Relaxed structures from a DFT study of interstitial O near the interface of ZrO2/SiO2 on Si(001)

They can include metastable forms and reference structures, such as a clean host or a free molecule. Learned potentials proposed many of the starting structures, and made any amorphous part.

A periodic cell (H4O131Si122Zr33), relaxed in HSE06:
290
Lattice="10.8885 0 0 0 10.8885 0 1.0815 -0.3679 38.1182" pbc="T T T"
O 2.894 2.697 0.176
Si 4.064 3.829 0.286
O 8.395 8.136 0.278
Si 9.538 9.29 0.336
Si 1.64 1.693 0.446
Si 2.062 7.036 0.367
Si 4.16 9.375 0.454
Si 7.557 1.794 0.606
Si 7.299 6.976 0.581
Si 9.232 3.562 0.665
Si 0.312 8.133 1.575
Si 2.882 0.033 1.655
Si 5.714 2.777 1.674
Si 3.07 5.444 1.722
Si 8.526 0.021 1.765
Si 5.686 8.182 1.781
Si 0.155 2.735 1.888
Si 8.381 5.373 1.869
Si 4.321 1.371 3.007
Si 9.856 6.79 3.045
Si 1.584 9.515 3.038
Si 1.61 4.145 3.091
Si 4.383 6.782 3.146
Si 7.08 9.564 3.087
Si 9.829 1.287 3.239
Si 6.966 4.091 3.192
Si 5.673 0.018 4.417
Si 2.973 2.728 4.403
Si 2.962 8.17 4.416
Si 8.453 8.156 4.402
Si 8.389 2.696 4.474
Si 0.271 5.472 4.476
Si 0.3 10.818 4.527
Si 5.681 5.453 4.563
Si 1.647 1.361 5.815
Si 7.022 1.352 5.816
Si 4.289 4.069 5.834
Si 9.773 4.083 5.805
Si 1.617 6.832 5.817
Si 7.097 6.825 5.83
Si 4.327 9.531 5.792
Si 9.776 9.486 5.832
Si 8.399 -0.015 7.146
Si 2.987 0.005 7.186
Si 0.25 2.714 7.159
Si 5.672 2.717 7.169
Si 8.428 5.438 7.191
Si 2.95 5.458 7.169
Si 0.244 8.143 7.194
Si 5.7 8.179 7.165
Si 9.75 1.351 8.507
Si 1.593 4.102 8.52
Si 7.032 4.072 8.526
Si 4.33 6.799 8.523
Si 1.604 9.518 8.527
Si 7.061 9.535 8.534
Si 4.346 1.367 8.553
Si 9.777 6.796 8.566
Si 5.723 0.011 9.896
Si 11.086 -0.035 9.858
Si 8.376 2.695 9.881
Si 2.982 2.771 9.865
Si 5.679 5.433 9.89
Si 11.127 5.428 9.912
Si 2.981 8.169 9.886
Si 8.397 8.164 9.906
Si 1.586 1.369 11.103
Si 9.709 4.074 11.224
Si 1.611 6.808 11.244
Si 4.38 9.526 11.228
Si 7.051 1.347 11.315
Si 4.342 4.094 11.3
Si 7.014 6.805 11.25
Si 9.732 9.525 11.295
Si 2.992 0.077 12.43
Si 11.079 2.642 12.46
Si 2.988 5.504 12.633
Si 8.361 5.451 12.603
Si 11.131 8.157 12.604
Si 8.35 -0.054 12.722
Si 5.697 2.716 12.686
Si 5.702 8.167 12.659
Si 1.546 4.032 13.735
Si 1.689 9.595 13.766
Si 4.296 1.304 13.964
Si 9.797 1.314 13.956
Si 9.748 6.806 13.963
Si 7.029 4.113 14.054
Si 4.273 6.909 14.077
Si 7.019 9.466 14.179
Si 2.631 2.507 15.096
Si 10.947 5.166 15.096
Si 0.572 0.169 15.178
Si 8.734 2.956 15.22
Si 3.294 8.765 15.246
Si 5.866 5.754 15.345
Si 5.112 10.386 15.26
Si 8.252 7.837 15.493
O 1.579 1.373 15.619
O 9.853 4.069 15.693
O 7.074 6.754 15.792
H 0.84 5.785 16.188
O 3.026 3.321 16.444
O 8.173 2.194 16.553
O 11.211 10.235 16.576
H 5.393 -0.079 16.662
O 2.504 8.652 16.712
O 5.129 5.393 16.752
O 8.913 8.101 16.981
Si 1.293 9.359 17.555
O 6.46 3.535 17.942
Si 7.853 2.721 18.049
Si 2.565 3.388 17.991
O 10.03 5.932 18.033
O 1.052 4.002 18.126
Si 5.303 4.639 18.16
Si 9.788 7.521 18.23
O 11.231 8.251 18.246
O 9.206 3.497 18.527
O 2.625 1.912 18.616
O 3.811 4.207 18.657
Si 10.484 4.513 18.687
O 1.963 10.266 18.713
O 7.469 1.512 19.023
O 5.917 5.561 19.342
Si 2.03 0.759 19.557
O 9.016 7.771 19.662
O 11.409 1.235 19.938
O 6.61 10.11 20.037
Si 7.499 0.565 20.318
O 10.682 4.746 20.264
O 9.084 0.248 20.537
O 2.9 0.591 20.903
Si 6.33 5.2 20.867
Si 10.359 1.023 21.123
O 7.775 4.556 21.156
Si 9.162 8.004 21.265
Zr 5.93 8.821 21.354
O 5.232 4.168 21.5
O 6.305 6.669 21.566
O 7.023 1.231 21.702
O 10.324 8.963 21.67
O 3.207 5.771 21.751
O 9.997 2.412 21.942
Zr 9.677 4.473 21.877
O 4.09 8.243 21.957
O 9.278 6.597 22.115
O 7.807 8.577 22.058
O 2.803 3.163 22.224
O 1.5 7.691 22.248
Si 3.845 4.378 22.267
O 11.03 0.292 22.408
Si 2.97 7.194 22.463
O 5.343 10.285 22.649
Zr 3.087 1.042 22.82
O 11.234 4.81 23.225
Zr 11.535 9.234 23.208
Zr 7.531 6.644 23.387
O 2.544 9.969 23.36
Zr 6.532 0.872 23.598
O 4.827 1.942 23.657
O 1.558 1.831 23.815
O 3.809 4.598 23.921
O 6.42 5.033 23.924
Zr 10.388 1.554 24.035
O 8.806 4.889 24.007
O 8.366 2.012 24.08
O 3.299 7.214 24.13
O 5.837 7.627 24.127
Zr 1.804 3.842 24.244
Zr 4.39 9.215 24.221
Zr 10.372 6.036 24.82
O 11.414 7.843 24.772
O 10.587 10.633 24.83
O 8.673 7.456 24.856
O 6.182 10.172 24.973
Zr 7.463 3.634 25.125
Zr 4.982 5.943 25.083
O 3.664 0.323 25.185
O 10.949 3.083 25.342
O 6.526 1.699 25.608
O 1.325 5.49 25.551
Zr 4.483 2.203 25.806
O 2.663 3.031 25.982
O 5.543 4.025 26.035
Zr 2.092 7.32 26.129
O 3.658 8.771 26.127
O 6.647 6.285 26.432
O 3.706 6.03 26.625
O 8.552 9.776 26.615
O 9.723 6.009 26.695
Zr 6.759 -0.226 26.853
Zr 8.249 7.594 26.865
Zr 10.471 10.432 26.9
O 1.42 0.792 26.981
O 7.94 3.763 27.026
O 1.233 9.135 26.999
Zr 2.975 10.47 27.027
O 9.88 1.474 27.153
Zr 0.883 2.734 27.246
O 4.659 0.906 27.451
O 6.443 8.839 27.678
Zr 6.444 4.923 27.993
O 9.925 7.947 28.117
O 1.851 6.878 28.18
O 7.208 1.152 28.284
O 10.335 3.937 28.326
O 2.196 3.757 28.438
Zr 8.836 2.499 28.526
O 4.851 3.682 28.563
Zr 3.308 5.465 28.624
O 7.963 6.202 28.661
Zr 9.897 5.887 28.869
O 5.156 6.396 28.973
O 2.738 9.696 29.013
O 10.561 10.341 28.992
Zr 11.661 8.52 29.116
Zr 5.537 1.892 29.316
O 11.709 1.875 29.504
O 7.224 3.458 29.535
Zr 5.76 8.323 29.528
O 5.371 10.501 29.78
O 3.665 1.514 30.013
O 10.985 6.958 30.245
Zr 2.267 2.954 30.348
O 9.165 1.857 30.419
O 2.796 5.087 30.503
O 7.382 8.293 30.526
Zr 10.823 0.484 30.73
Zr 3.586 10.366 30.657
O 9.434 4.625 30.937
O 4.415 8.487 31.04
O 11.722 9.38 31.021
O 5.753 2.537 31.391
Zr 7.825 3.226 31.54
O 1.873 0.855 31.769
O 0.936 3.697 31.786
Si 7.699 8.466 32.095
Si 10.468 4.501 32.152
O 3.377 3.357 32.257
O 7.103 4.935 32.326
Zr 11.133 7.938 32.346
O 9.827 0.097 32.439
O 2.279 7.254 32.416
O 9.147 7.911 32.398
O 7.405 9.984 32.535
Zr 2.336 5.195 32.579
O 4.435 5.918 32.593
Si 4.727 2.592 32.664
O 7.766 1.724 32.803
O 11.113 5.842 32.767
O 3.146 9.807 32.815
O 6.567 7.57 32.913
O 4.199 1.079 32.983
Si 8.374 0.273 33.115
Si 2.691 0.442 33.133
Zr 4.008 7.922 33.111
O 9.772 3.609 33.338
Si 6.689 5.996 33.414
O 5.081 5.908 33.887
O 5.386 3.23 34.005
O 11.222 8.77 34.155
O 1.938 0.718 34.501
O 2.426 5.283 34.546
O 8.3 0.121 34.74
O 7.541 5.858 34.742
Si 10.057 3.431 34.971
O 3.387 7.691 34.977
O 11.555 2.813 35.295
O 3.503 2.47 35.537
O 8.818 2.559 35.504
Si 1.987 1.871 35.649
Si 5.119 2.761 35.551
O 9.869 4.909 35.594
Si 2.485 6.492 35.618
O 9.395 7.509 35.556
Si 10.861 8.22 35.618
O 6.242 1.575 35.725
Si 7.854 1.276 35.776
Si 8.742 6.064 35.794
O 11.906 7.054 35.991
O 5.437 3.775 36.795
O 10.898 9.285 36.869
O 1.916 1.187 37.117
O 2.955 5.9 37.059
O 8.025 5.96 37.24
O 8.205 0.797 37.269
H 5.892 9.587 37.368
H 10.806 3.61 37.457
O 4.162 7.878 38.086

A periodic cell (H4O131Si122Zr33), relaxed in HSE06:
290
Lattice="10.8885 0 0 0 10.8885 0 1.0815 -0.3679 38.1182" pbc="T T T"
O 2.841 2.718 0.168
O 8.308 8.11 0.245
Si 4.014 3.845 0.293
Si 9.446 9.268 0.295
Si 1.584 1.717 0.431
Si 1.989 7.049 0.396
Si 7.186 6.975 0.532
Si 4.09 9.385 0.455
Si 7.481 1.793 0.596
Si 9.156 3.565 0.646
Si 2.813 0.049 1.646
Si 0.229 8.145 1.568
Si 8.462 0.016 1.738
Si 5.652 2.783 1.679
Si 3.012 5.454 1.732
Si 8.291 5.381 1.827
Si 5.618 8.192 1.778
Si 0.088 2.75 1.869
Si 4.255 1.378 3.003
Si 9.771 6.791 3.021
Si 1.514 9.527 3.025
Si 1.545 4.15 3.085
Si 4.324 6.793 3.15
Si 7.019 9.571 3.076
Si 9.767 1.288 3.213
Si 6.907 4.101 3.184
Si 5.614 0.026 4.408
Si 2.912 2.737 4.398
Si 2.897 8.184 4.407
Si 8.391 8.163 4.393
Si 8.334 2.703 4.458
Si 0.201 5.484 4.458
Si 0.239 10.832 4.517
Si 5.627 5.463 4.56
Si 1.59 1.369 5.809
Si 6.968 1.361 5.804
Si 4.234 4.077 5.827
Si 9.719 4.088 5.793
Si 1.553 6.84 5.802
Si 7.043 6.834 5.826
Si 4.27 9.539 5.784
Si 9.72 9.493 5.82
Si 8.348 -0.005 7.135
Si 2.937 0.015 7.179
Si 5.623 2.727 7.16
Si 11.087 2.726 7.152
Si 8.379 5.446 7.183
Si 2.895 5.47 7.157
Si 5.648 8.189 7.158
Si 11.081 8.155 7.185
Si 4.3 1.375 8.546
Si 9.703 1.359 8.497
Si 1.547 4.112 8.512
Si 6.986 4.08 8.518
Si 4.281 6.808 8.513
Si 1.557 9.526 8.519
Si 7.014 9.544 8.525
Si 9.731 6.804 8.559
Si 11.043 -0.023 9.848
Si 5.681 0.022 9.891
Si 8.335 2.706 9.874
Si 2.941 2.783 9.857
Si 5.635 5.444 9.88
Si 11.086 5.44 9.907
Si 2.939 8.18 9.878
Si 8.355 8.175 9.898
Si 1.548 1.378 11.093
Si 9.672 4.083 11.219
Si 1.574 6.819 11.239
Si 6.976 6.813 11.242
Si 4.343 9.533 11.223
Si 7.014 1.357 11.309
Si 4.304 4.104 11.292
Si 9.694 9.536 11.286
Si 2.956 0.087 12.42
Si 11.048 2.653 12.455
Si 2.956 5.516 12.627
Si 8.327 5.462 12.596
Si 11.098 8.173 12.597
Si 8.319 -0.041 12.717
Si 5.665 2.73 12.678
Si 5.672 8.177 12.656
Si 1.52 4.041 13.729
Si 1.66 9.607 13.762
Si 4.266 1.313 13.95
Si 9.771 1.323 13.952
Si 7.002 4.121 14.049
Si 9.719 6.817 13.952
Si 4.248 6.914 14.076
Si 6.996 9.476 14.175
Si 2.613 2.521 15.089
Si 10.921 5.18 15.085
Si 0.552 0.185 15.179
Si 8.711 2.967 15.215
Si 3.273 8.775 15.233
Si 5.086 10.398 15.248
Si 5.849 5.764 15.345
Si 8.236 7.848 15.494
O 1.555 1.394 15.617
O 9.826 4.085 15.684
O 7.055 6.769 15.786
H 0.814 5.802 16.175
O 3.033 3.33 16.433
O 8.163 2.206 16.554
O 11.202 10.254 16.582
H 5.36 -0.063 16.65
O 2.491 8.662 16.703
O 5.133 5.399 16.761
O 8.904 8.099 16.983
Si 1.289 9.373 17.552
Si 2.579 3.397 17.983
O 6.474 3.547 17.965
O 10.038 5.939 18.038
Si 7.867 2.73 18.055
O 1.066 4.01 18.114
Si 5.315 4.651 18.172
Si 9.79 7.528 18.231
O 11.228 8.264 18.242
O 9.227 3.501 18.522
O 2.642 1.917 18.602
O 3.822 4.212 18.659
Si 10.501 4.519 18.683
O 1.971 10.273 18.71
O 7.496 1.518 19.03
O 5.929 5.578 19.35
Si 2.055 0.766 19.551
O 9.033 7.78 19.671
O 11.442 1.247 19.948
O 6.647 10.116 20.048
Si 7.536 0.573 20.325
O 10.714 4.746 20.259
O 9.12 0.252 20.541
O 2.937 0.599 20.891
Si 6.378 5.21 20.865
Si 10.393 1.027 21.131
O 7.824 4.561 21.135
Si 9.208 8.01 21.273
Zr 5.984 8.824 21.367
O 5.291 4.172 21.507
O 6.365 6.674 21.575
O 7.067 1.241 21.711
O 10.384 8.956 21.668
O 3.267 5.777 21.767
Zr 9.717 4.474 21.876
O 10.037 2.416 21.951
O 4.146 8.248 21.976
O 9.326 6.6 22.119
O 7.86 8.588 22.076
O 2.865 3.17 22.229
Si 3.908 4.384 22.277
O 1.558 7.69 22.271
O 11.061 0.291 22.415
Si 3.03 7.197 22.484
O 5.396 10.289 22.664
Zr 3.145 1.044 22.807
O 11.286 4.804 23.22
Zr 0.703 9.242 23.213
Zr 7.586 6.65 23.403
O 2.601 9.979 23.364
Zr 6.59 0.876 23.61
O 4.877 1.936 23.667
O 1.619 1.828 23.807
O 3.872 4.601 23.932
O 6.472 5.033 23.929
Zr 10.445 1.555 24.045
O 8.86 4.896 24.01
O 8.427 2.013 24.096
O 3.362 7.217 24.15
O 5.895 7.63 24.145
Zr 1.862 3.842 24.236
Zr 4.449 9.221 24.241
Zr 10.439 6.047 24.803
O 8.748 7.474 24.849
O 11.479 7.859 24.786
O 10.667 10.639 24.846
O 6.241 10.178 24.989
Zr 7.526 3.641 25.144
Zr 5.052 5.94 25.101
O 3.723 0.313 25.21
O 11.02 3.08 25.346
O 1.394 5.498 25.533
O 6.583 1.707 25.612
Zr 4.542 2.205 25.811
O 2.722 3.042 25.981
O 5.604 4.026 26.056
Zr 2.146 7.327 26.138
O 3.729 8.763 26.151
O 6.751 6.27 26.411
O 8.622 9.798 26.605
O 3.765 6.02 26.652
O 9.802 6.005 26.676
Zr 6.833 -0.212 26.866
Zr 8.326 7.608 26.86
Zr 10.541 10.429 26.915
O 1.498 0.793 27.022
O 8.023 3.752 27.035
O 1.315 9.146 27.014
Zr 3.054 10.471 27.049
O 9.958 1.472 27.172
Zr 0.96 2.734 27.244
O 4.724 0.928 27.465
O 6.539 8.854 27.692
Zr 6.541 4.939 28.015
O 10.016 7.965 28.07
O 1.881 6.849 28.172
O 7.274 1.172 28.296
O 10.433 3.936 28.324
O 2.316 3.673 28.483
Zr 8.919 2.5 28.558
O 4.94 3.715 28.605
Zr 3.387 5.451 28.598
O 8.077 6.203 28.655
Zr 10.002 5.896 28.835
O 5.279 6.44 28.863
O 2.81 9.674 29.038
O 10.612 10.32 29.017
Zr 0.846 8.53 29.13
Zr 5.611 1.908 29.338
O 11.704 1.845 29.542
Zr 5.796 8.332 29.528
O 7.329 3.486 29.559
O 5.422 10.506 29.778
O 3.73 1.514 30.036
O 10.991 7.008 30.248
O 9.202 1.816 30.442
Zr 2.25 2.862 30.39
O 2.257 5.152 30.475
O 3.581 5.716 30.633
O 7.387 8.22 30.557
Zr 3.649 10.366 30.68
Zr 10.835 0.439 30.773
O 9.594 4.577 30.954
O 4.487 8.519 31.098
O 0.901 9.367 31.058
O 5.871 2.483 31.404
Zr 7.932 3.26 31.581
O 1.918 0.875 31.756
O 1.067 3.582 31.982
O 3.579 3.5 32.082
Si 7.697 8.425 32.128
Si 10.613 4.456 32.193
O 7.048 4.938 32.277
Zr 11.144 7.88 32.334
O 9.159 7.878 32.403
O 9.85 0.073 32.483
O 2.407 7.265 32.5
O 7.431 9.97 32.508
Si 4.826 2.653 32.641
Zr 2.566 5.23 32.667
O 7.824 1.732 32.831
O 11.255 5.819 32.76
O 3.218 9.889 32.878
O 4.19 1.209 33.031
O 6.519 7.598 32.96
Si 8.38 0.256 33.126
Si 2.713 0.512 33.15
O 4.743 5.984 33.246
Zr 4.075 8 33.184
O 9.759 3.627 33.33
Si 6.388 5.955 33.314
O 5.384 3.333 34.015
O 11.164 8.721 34.136
O 1.894 0.804 34.475
O 2.406 5.251 34.607
O 8.231 0.079 34.747
O 7.21 5.835 34.714
Si 9.976 3.447 34.973
O 3.405 7.659 35.036
O 11.495 2.882 35.32
O 3.46 2.538 35.519
O 8.783 2.509 35.484
Si 5.083 2.801 35.545
O 9.251 7.465 35.464
Si 1.938 1.942 35.64
O 9.633 4.911 35.554
Si 2.431 6.493 35.646
Si 10.736 8.153 35.575
O 6.18 1.588 35.681
Si 8.483 6.061 35.702
Si 7.788 1.255 35.761
O 11.818 7.015 35.947
O 5.409 3.788 36.806
O 10.778 9.23 36.819
O 1.874 1.227 37.093
O 2.86 5.905 37.099
O 7.836 6.013 37.19
O 8.101 0.796 37.267
H 10.72 3.62 37.436
H 5.821 9.588 37.363
O 4.088 7.887 38.102

A periodic cell (H4O131Si122Zr33, charge -1, net moment 1 μB), relaxed in HSE06:
290
Lattice="10.8885 0 0 0 10.8885 0 1.0815 -0.3679 38.1182" pbc="T T T"
O 2.901 2.686 0.209
Si 4.068 3.822 0.291
Si 2.068 7.023 0.347
O 8.399 8.133 0.302
Si 9.548 9.281 0.344
Si 1.648 1.675 0.445
Si 7.307 6.958 0.544
Si 4.169 9.368 0.455
Si 7.563 1.783 0.593
Si 9.244 3.544 0.662
Si 0.322 8.117 1.572
Si 2.891 0.022 1.661
Si 5.723 2.767 1.672
Si 3.07 5.437 1.72
Si 8.529 0.013 1.765
Si 5.697 8.161 1.767
Si 0.161 2.717 1.89
Si 8.385 5.361 1.853
Si 4.33 1.361 3.007
Si 9.859 6.776 3.037
Si 1.591 9.5 3.038
Si 1.614 4.133 3.089
Si 4.388 6.773 3.14
Si 7.083 9.549 3.079
Si 9.831 1.275 3.242
Si 6.975 4.082 3.187
Si 5.679 0.004 4.415
Si 2.98 2.719 4.402
Si 8.459 8.144 4.398
Si 2.97 8.16 4.417
Si 8.395 2.689 4.476
Si 0.273 5.46 4.473
Si 0.305 10.805 4.526
Si 5.688 5.444 4.558
Si 7.027 1.34 5.815
Si 1.652 1.352 5.813
Si 4.296 4.06 5.832
Si 9.779 4.074 5.808
Si 1.621 6.82 5.815
Si 7.102 6.815 5.828
Si 4.333 9.521 5.794
Si 9.781 9.474 5.831
Si 8.406 -0.026 7.147
Si 2.993 -0.003 7.187
Si 0.257 2.705 7.161
Si 5.678 2.707 7.169
Si 2.956 5.448 7.17
Si 8.433 5.43 7.192
Si 0.25 8.133 7.194
Si 5.707 8.169 7.167
Si 9.757 1.341 8.508
Si 1.6 4.093 8.523
Si 7.038 4.063 8.528
Si 4.336 6.791 8.524
Si 1.609 9.51 8.528
Si 7.067 9.527 8.537
Si 4.35 1.361 8.555
Si 9.782 6.787 8.569
Si 5.729 0.006 9.899
Si 11.093 -0.042 9.861
Si 8.384 2.687 9.883
Si 2.988 2.764 9.872
Si 5.684 5.425 9.892
Si 11.132 5.42 9.916
Si 2.988 8.162 9.887
Si 8.404 8.155 9.912
Si 1.591 1.361 11.11
Si 9.715 4.065 11.231
Si 1.618 6.802 11.246
Si 4.385 9.521 11.23
Si 7.058 1.342 11.319
Si 4.349 4.089 11.306
Si 7.02 6.795 11.255
Si 9.74 9.518 11.299
Si 2.996 0.069 12.439
Si 11.086 2.635 12.471
Si 8.365 5.439 12.61
Si 2.995 5.501 12.638
Si 11.14 8.151 12.609
Si 8.358 -0.058 12.726
Si 5.706 2.712 12.692
Si 5.707 8.164 12.66
Si 1.556 4.028 13.742
Si 1.694 9.588 13.779
Si 4.304 1.301 13.968
Si 9.801 1.308 13.967
Si 9.755 6.797 13.963
Si 7.034 4.105 14.069
Si 4.278 6.914 14.082
Si 7.028 9.46 14.179
Si 2.643 2.506 15.106
Si 10.953 5.16 15.102
Si 0.578 0.165 15.192
Si 8.737 2.944 15.241
Si 5.869 5.758 15.35
Si 3.303 8.771 15.263
Si 5.125 10.386 15.264
Si 8.265 7.833 15.494
O 1.587 1.372 15.612
O 9.86 4.062 15.693
O 7.085 6.751 15.79
H 0.848 5.784 16.189
O 3.038 3.306 16.458
O 8.19 2.18 16.577
O 11.229 10.246 16.597
H 5.411 -0.076 16.662
O 5.112 5.417 16.747
O 2.525 8.677 16.732
O 8.936 8.105 16.97
Si 1.312 9.378 17.586
O 6.474 3.571 17.89
Si 2.574 3.387 18.009
O 10.046 5.939 18.025
Si 7.852 2.739 18.064
O 1.061 4.005 18.12
Si 5.31 4.66 18.157
Si 9.803 7.528 18.233
O 11.248 8.256 18.248
O 9.213 3.511 18.526
O 2.632 1.919 18.646
O 3.824 4.215 18.655
Si 10.495 4.523 18.694
O 1.972 10.284 18.747
O 7.421 1.569 19.063
O 5.936 5.579 19.323
Si 2.044 0.773 19.611
O 9.021 7.788 19.648
O 11.418 1.247 19.968
O 6.588 10.148 20.057
Si 7.482 0.599 20.349
O 10.703 4.763 20.262
O 9.075 0.29 20.504
Si 6.346 5.246 20.86
O 2.909 0.619 20.954
Si 10.34 1.048 21.134
O 7.789 4.592 21.139
Si 9.178 8.039 21.253
Zr 5.923 8.876 21.406
O 5.237 4.223 21.485
O 6.329 6.723 21.533
O 10.352 8.994 21.622
O 7.032 1.236 21.749
O 3.194 5.809 21.71
O 4.073 8.274 21.822
O 9.982 2.443 21.941
Zr 9.691 4.5 21.885
O 9.299 6.631 22.1
O 7.835 8.618 22.057
O 2.832 3.194 22.241
O 1.505 7.741 22.218
Si 3.85 4.433 22.254
O 10.965 0.306 22.43
Si 2.979 7.245 22.411
O 5.271 10.359 22.684
Zr 3.157 1.089 22.884
O 11.247 4.815 23.225
Zr 11.538 9.264 23.198
Zr 7.554 6.701 23.369
O 2.544 10.003 23.402
Zr 6.496 0.914 23.659
O 4.854 2.018 23.702
O 1.555 1.842 23.795
O 3.802 4.696 23.892
O 6.432 5.105 23.869
O 8.815 4.902 23.983
Zr 10.385 1.576 24.052
O 8.352 2.039 24.1
O 3.314 7.289 24.08
O 5.841 7.699 24.065
Zr 1.843 3.845 24.243
Zr 4.379 9.283 24.273
O 11.41 7.844 24.739
O 10.589 -0.232 24.843
Zr 10.373 6.03 24.828
O 8.685 7.456 24.861
Zr 4.993 6.005 25.041
O 6.211 10.174 24.986
Zr 7.459 3.667 25.084
O 3.712 0.36 25.246
O 10.969 3.103 25.345
O 1.337 5.503 25.545
O 6.517 1.708 25.679
O 5.563 4.091 25.937
O 2.693 3.031 25.955
Zr 4.551 2.265 26.11
Zr 2.079 7.339 26.087
O 3.66 8.76 26.143
O 6.649 6.278 26.406
O 3.697 6.046 26.58
O 8.561 9.74 26.635
O 9.733 6.002 26.7
Zr 8.247 7.574 26.881
Zr 10.457 10.448 26.91
Zr 6.74 10.613 26.89
O 1.442 0.799 26.999
O 7.955 3.747 26.987
O 1.205 9.129 26.987
Zr 2.969 10.445 27.055
O 9.903 1.493 27.151
Zr 0.892 2.731 27.242
O 4.744 0.679 27.525
O 6.443 8.774 27.703
Zr 6.428 4.835 27.922
O 1.819 6.883 28.146
O 4.978 3.257 28.175
O 9.891 7.915 28.164
O 7.296 1.067 28.312
O 10.358 3.94 28.343
O 2.284 3.693 28.398
Zr 8.845 2.491 28.55
Zr 3.207 5.494 28.571
O 7.925 6.157 28.64
Zr 9.869 5.875 28.904
O 5.127 6.221 28.944
O 2.723 9.654 29.017
O 10.552 10.34 28.995
Zr 11.631 8.519 29.13
Zr 5.606 1.71 29.377
O 0.836 1.864 29.507
O 7.21 3.445 29.528
Zr 5.781 8.181 29.548
O 5.429 10.44 29.854
O 3.687 1.455 30.009
O 11.008 6.933 30.241
O 9.183 1.863 30.422
Zr 2.291 2.919 30.355
O 2.758 5.034 30.429
O 7.407 8.236 30.528
Zr 10.843 0.484 30.749
Zr 3.607 10.285 30.672
O 9.419 4.64 30.962
O 4.408 8.394 30.975
O 11.708 9.377 31.023
O 5.752 2.52 31.391
Zr 7.795 3.279 31.562
O 1.91 0.819 31.786
O 0.944 3.691 31.758
Si 7.728 8.446 32.099
O 3.385 3.339 32.233
Si 10.493 4.5 32.155
O 7.001 4.905 32.372
O 4.375 5.935 32.357
O 2.276 7.269 32.443
O 9.189 7.933 32.397
Zr 11.18 7.928 32.38
O 9.852 0.139 32.46
O 7.443 9.985 32.497
Zr 2.402 5.22 32.552
Si 4.735 2.599 32.673
O 7.77 1.743 32.8
O 11.127 5.841 32.764
O 3.247 9.78 32.784
O 6.594 7.564 32.905
O 4.232 1.095 33.039
Si 8.38 0.288 33.098
Si 2.753 0.392 33.139
Zr 4.116 7.764 33.152
O 9.806 3.609 33.351
Si 6.605 5.987 33.488
O 5.375 3.269 34.011
O 5.179 6.112 34.247
O 11.251 8.781 34.185
O 1.991 0.667 34.512
O 2.409 5.288 34.537
O 7.72 5.809 34.63
O 8.292 0.129 34.727
Si 10.099 3.425 34.973
O 3.32 7.743 34.987
O 11.581 2.768 35.3
O 8.853 2.561 35.517
Si 5.126 2.781 35.547
Si 2.014 1.833 35.641
O 3.518 2.461 35.566
O 9.954 4.891 35.638
Si 2.487 6.498 35.603
O 9.43 7.515 35.59
Si 10.894 8.222 35.639
O 6.262 1.607 35.723
Si 7.868 1.29 35.761
Si 8.807 6.046 35.762
O 1.024 7.047 36.047
O 5.44 3.776 36.814
O 10.917 9.294 36.893
O 2.975 5.89 37.047
O 1.936 1.159 37.122
O 8.051 5.949 37.203
O 8.207 0.793 37.259
H 5.901 9.589 37.375
H 10.839 3.589 37.463
O 4.165 7.876 38.102
